{"formula": "non-crystalline In-Ga oxide of metal composition In:Ga = 3:1", "case": "Ga atom (bonded to 4 O; to 6 O without the defect; 2.04 Å from the defect) at an O vacancy (charge +2; the missing O was bonded to 2 In and 1 Ga; nearest metals Ga at 2.0 Å, In at 2.5 Å, In at 3.0 Å, In at 3.2 Å and Ga at 3.4 Å)", "xc": "r²SCAN", "remark": "such values missed their lab check; a learned potential made the glass; includes a lasting rearrangement of the glass; the sign means little, as η is near 1", "nuclear quadrupole coupling constant C_Q of ⁷¹Ga [MHz]": -18.6, "EFG tensor asymmetry": 0.90}
{"formula": "TaB2", "sg": "P6/mmm", "case": "Cl migration by the interstitial mechanism, in the fastest direction, nearly isotropic, under 1 bar of Cl2, as if the solution stayed dilute and no compound formed", "xc": "PBEsol + harmonic transition-state theory on rescaled r2SCAN geometries and vibrations", "remark": "not checked against measurements; the real crystal is probably full of vacancies, unlike this ideal one; the small cell strains the interstitial, raising its energy; the small cell strains the saddle, raising its energy", "log₁₀ of the permeability Φ (atoms m⁻¹ s⁻¹) at 100 °C": -143.3, "log₁₀ of the permeability Φ (atoms m⁻¹ s⁻¹) at 400 °C": -71.8, "log₁₀ of the permeability Φ (atoms m⁻¹ s⁻¹) at 800 °C": -38.7}
{"formula": "clean β-Mo2N(001) slab", "case": "ordered monolayer of the thiol C8H18S (R-SH → RS* + ½ H2, R = octyl)", "xc": "optB88-vdW on rev-vdW-DF2 geometries", "remark": "not checked against measurements; r2SCAN+rVV10's magnetism here may be an artefact; the uncoated surface has a lower, rebuilt form; a small difference, which magnifies errors", "reaction energy ΔE_r per molecule inserted into the monolayer (from 3.69 to 5.54 molecules/nm², negative if downhill) [eV]": -2.5}
{"formula": "low-density non-crystalline SiO2", "case": "reaction Si-O + NH3 → Si-NH2 + H-O of one molecule with one Si-O bond, unreacted host alone, at one 1.63 Å bond selected for a low saddle-point energy, between the attacked Si (bonded to 4 O) and the leaving O (bonded to 2 Si, bond angle 125°)", "xc": "r2SCAN+rVV10", "remark": "the glass is a bond-switching model", "Bader charge on the attacked Si atom [e]": 3.26, "partial charge (Bader) on the leaving O [e]": -1.63}
{"formula": "monoclinic zirconium oxide", "case": "oxygen-titanium pair (O_i–Ti_Zr), charge +1, C1 symmetry, atom: the defect's O, with 1 O and 3 Zr as neighbours", "xc": "r²SCAN", "Einstein wavenumber ν̃_E in the stiffest direction with the remaining atoms held fixed [1/cm]": 699, "middle principal Einstein frequency of the atom with the rest of the lattice held fixed [1/cm]": 481, "ν̃_E (softest axis, all other atoms fixed) [1/cm]": 284}
{"formula": "step N2O* → NO* + N* on hfac-precovered Rh(111) (1.3 hfac/nm²)", "case": "1.57 nm² cell, hfac: hexafluoroacetylacetonate", "xc": "optB88-vdW//rev-vdW-DF2", "remark": "the same calculation in rev-vdW-DF2 missed its lab check on clean surfaces' barriers; the clean surface's cell may differ in width", "transition-state energy relative to that on the clean surface, both referenced to the gas phase [eV]": 0.08}
{"formula": "GaSb", "sg": "F-43m", "case": "recoiling Sb atom, bonded to 4 Ga, 144-atom cell at 0 K, kicked along [1 0.08 0.09], 55° from pointing at a bonded neighbour, on a line that passes 1.6 Å from the Ga atom 4.8 Å ahead, one trajectory after a recoil of 13.1 eV", "xc": "HSE06 on r2SCAN geometries", "remark": "not checked against measurements; the atoms were still rearranging at a trajectory's end", "stored defect energy after relaxation [eV]": 1.55}
{"formula": "surface reaction CH3CH2CH2C* → CH3CH2CHC* + H* over θ-CuAl2(101) (Al/Cu termination)", "xc": "RPBE//rev-vdW-DF2", "remark": "not checked against measurements", "energy change of the surface reaction, each species adsorbed on its own [eV]": 0.06}